1. ZrTi₆N₇ (space group R3̄m), -0.75% [11̄00] uniaxial strain: GGA-PBE lattice constant c 52.28 Å, density 5.705 g/cm³, mean distance to the nearest neighbour 2.131 Å, shortest distance from Zr to its first shell of neighbours 2.252 Å, longest distance from Zr to its first shell of neighbours 2.256 Å, mean transverse strain 0.190 %
2. FeCoGa₂ (space group Pmc2₁): GGA-PBE (remark: doubtful) lattice constant c 4.957 Å